Calculated properties

crystal	symmetry	case	theory	remark	result
EuBN2 (11-20)	R-3c, rhombohedral	N-terminated, with 2 Eu beneath	r2SCAN meta-GGA	-	work function 2.77 eV
YSc2N3	P-3m1	interstitial Sc	HSE06 hybrid DFT	further charges may be stable	transition level above valence band (+3/+2) 0.91 eV; transition level below conduction band (+3/+2) 0.00 eV; transition level above valence band (+2/+1) 0.91 eV; transition level below conduction band (+2/+1) 0.00 eV; transition level above valence band (+1/0) 0.91 eV; transition level below conduction band (+1/0) 0.00 eV